## CoGe₂ (cobalt germanide) (Cmce), ε_[100] = +1%, uniaxial
DFT-r2SCAN results
electronic DOS in a window of about ±0.4 eV centered on the Fermi energy: 0.394 states/eV per atom
energy relative to the unstrained structure: 0.873 meV/atom
uniaxial stress σ (positive in tension): 1.978 GPa

## intermetallic CaGaPb (P6₃/mmc)
WC results
electronic DOS in a window of about ±0.4 eV centered on the Fermi energy: 0.165 states/eV per atom

## intermetallic CaPtSn (P2₁3), at the lattice parameters of SrPtSn
SG4 results
electronic DOS in a window of about ±0.4 eV centered on the Fermi energy: 0.510 states/eV per atom

## Hf₃TaAl₂C₂ (hafnium tantalum aluminum carbide) (P3m1)
DFT-HSE06 results
electronic DOS in a window of about ±0.4 eV centered on the Fermi energy: 0.234 states/eV per atom

## Cr3FeCo4 (I4/mmm), +1.5% biaxial strain in the (001) plane
DFT-PBEsol results
remark: doubtful
electronic DOS in a window of about ±0.4 eV centered on the Fermi energy: 1.093 states/eV per atom
maximum local spin moment: 1.970 μ_B
energy relative to the unstrained structure: 4.895 meV/atom
half-trace of the in-plane stress tensor (compression negative): 5.263 GPa
near-EF spin polarization: -1.64 %

## intermetallic FeCo₁₅Ni₄ (P4/mmm), 7.5 GPa
vdW-DF2 results
electronic DOS in a window of about ±0.4 eV centered on the Fermi energy: 1.039 states/eV per atom
near-EF spin polarization: -65.46 %
maximum local spin moment: 2.505 μ_B

## InSb₂Se₄ (C2/m), C2/m configuration, 40% heteroatomic pairs
r2SCAN+D3(BJ) results
electronic DOS in a window of about ±0.4 eV centered on the Fermi energy: 0.370 states/eV per atom

## SrCoAlO₆ (strontium cobalt aluminum oxide) (P-31c)
DFT-PBEsol results
remark: doubtful: two programs disagree under PBEsol
electronic DOS in a window of about ±0.4 eV centered on the Fermi energy: 0.624 states/eV per atom
near-EF spin polarization: -75.44 %
maximum local spin moment: 1.391 μ_B

## Ba2MnSe4 (Fmmm), -3% uniaxial strain along [100], other dimensions held
DFT-PBEsol results
remark: not the ground state; doubtful: the average over energy may be far from the value at the Fermi level itself, and can even change the other way
electronic DOS in a window of about ±0.4 eV centered on the Fermi energy: 0.532 states/eV per atom

## MgNi2O4 (Cmcm), on the lattice of MgTi2O4
DFT-PBEsol results
electronic DOS in a window of about ±0.4 eV centered on the Fermi energy: 0.447 states/eV per atom
near-EF spin polarization: 19.53 %
maximum local spin moment: 0.754 μ_B

## Ta₃ReS₆Se₂ (Imm2), under biaxial strain of +3% in the (010) plane, other dimensions fixed
mTASK results
electronic DOS in a window of about ±0.4 eV centered on the Fermi energy: 0.353 states/eV per atom

## V₄CdO₁₀ (vanadium cadmium oxide) (Amm2)
DFT-PBEsol results
electronic DOS in a window of about ±0.4 eV centered on the Fermi energy: 0.244 states/eV per atom
near-EF spin polarization: 83.10 %
maximum local spin moment: 0.546 μ_B

## intermetallic V₂MoIr₉ (P4/mmm)
DFT-PBEsol results
electronic DOS in a window of about ±0.4 eV centered on the Fermi energy: 0.729 states/eV per atom
shear modulus (VRH average): 236.9 GPa
Hill Young's modulus EH: 582.5 GPa
stiffness matrix element C11: 602.9 GPa
stiffness matrix element C12: 237.9 GPa
stiffness matrix element C13: 235.7 GPa

## Nb₈Co₄SnSb₃ (niobium cobalt tin antimonide) (Cm), (100) biaxial strain, ε = -3.6%
BEEF-vdW results
electronic DOS in a window of about ±0.4 eV centered on the Fermi energy: 0.917 states/eV per atom

## hcp Si (P6₃/mmc)
rev-vdW-DF2 results
electronic DOS in a window of about ±0.4 eV centered on the Fermi energy: 0.423 states/eV per atom
total energy with respect to the Pm-3m structure: 201.0 meV/atom

## intermetallic Sc₄NiIn₃ (P4/mmm), without spin polarization
DFT-r2SCAN results
electronic DOS in a window of about ±0.4 eV centered on the Fermi energy: 0.666 states/eV per atom
total energy minus that of the run with ferromagnetic starting moments: 91.08 meV per Ni atom

## V₂WN₃ (vanadium tungsten nitride) (P3), (0001) biaxial strain, ε = +1%
DFT (LDA) results
electronic DOS in a window of about ±0.4 eV centered on the Fermi energy: 0.636 states/eV per atom

## La₃Ni₂S₆ (lanthanum nickel sulfide) (I4/mmm)
rMS-RPBEl results
electronic DOS in a window of about ±0.4 eV centered on the Fermi energy: 0.445 states/eV per atom

## La4CuO7 (C2/m), at 20 GPa
DFT-r2SCAN results
electronic DOS in a window of about ±0.4 eV centered on the Fermi energy: 0.056 states/eV per atom

## Sc2Ta2BC2 (P1), on the lattice of Sc2Mo2BC2
DFT-HSE06 results
electronic DOS in a window of about ±0.4 eV centered on the Fermi energy: 0.306 states/eV per atom

## AgCuSnTe₃ (silver copper tin telluride) (P2₁/m), ε_[100] = +1.6%, uniaxial
DFT-r2SCAN results
electronic DOS in a window of about ±0.4 eV centered on the Fermi energy: 0.461 states/eV per atom
energy relative to the unstrained structure: 0.888 meV/atom
uniaxial stress σ (positive in tension): 0.713 GPa

## intermetallic Ta₂MnAu₉ (P4/mmm)
optPBE-vdW results
electronic DOS in a window of about ±0.4 eV centered on the Fermi energy: 1.149 states/eV per atom
near-EF spin polarization: -15.14 %
maximum local spin moment: 4.144 μ_B

## intermetallic Pt₂NiAgCo₈ (P2/m), ε_[010] = +1%, uniaxial
HISS results
electronic DOS in a window of about ±0.4 eV centered on the Fermi energy: 0.251 states/eV per atom
near-EF spin polarization: -33.76 %
maximum local spin moment: 2.437 μ_B

## V₂SSe₃ (Pmn2₁)
rev-vdW-DF2 results
electronic DOS in a window of about ±0.4 eV centered on the Fermi energy: 0.623 states/eV per atom
near-EF spin polarization: 3.74 %
maximum local spin moment: 0.601 μ_B